Compound; Space group; System; Functional; Density of states within about 0.4 eV of the Fermi level [states/eV per atom]
Sr2Cu4Ga3Sn; P-4m2; Pd substituting for Cu (site 3 of 3), 25% Pd; HSE06; 0.372